Calculated properties

crystal	symmetry	case	theory	remark	E$_{form}$ [eV]
Pt2S3	R-3m	neutral S vacancy (site 1 of 3), 30-atom cell, S-rich	PET-MAD-S 1.6 (machine-learned potential)	doubtful: it includes the strain energy of another functional's geometry	2.10
MgCd$_5$S$_2$Te$_4$	Cm	neutral Mg self-interstitial (Mg$_\text{i}$), pure-element reservoirs, 24-atom supercell	rev-vdW-DF2	doubtful: it includes the strain energy of another functional's geometry	0.75
Ba8Bi5Se	I-4	neutral He interstitial, 28-atom cell, from the pure elements	HSE06	doubtful: it includes the strain energy of another functional's geometry	0.54
Pb$_2$CdSe$_2$Te	P$\bar{3}$m1	neutral Cd antisite on the Pb site (CdPb), pure-element reservoirs, 24-atom supercell	r2SCAN	-	0.22
YPd$_6$Ga$_4$	P$\bar{6}$m2	neutral vacant Ga site (VGa) (9-fold site), pure-element reservoirs, 33-atom supercell	optB88-vdW	doubtful: it includes the strain energy of another functional's geometry	1.61
YPtPdIn	P-3m1	neutral Pt vacancy, 32-atom cell, from the pure elements	revTPSS	doubtful: it includes the strain energy of another functional's geometry	1.90
Ba$_3$Mg$_4$Zn$_4$	I$\bar{4}$2m	neutral vacant Zn site (VZn), pure-element reservoirs, 33-atom supercell	PBEsol	-	0.38
TbRu4P12	Im-3	neutral P vacancy, 34-atom cell, from the pure elements	SevenNet-0 (machine-learned potential)	-	1.25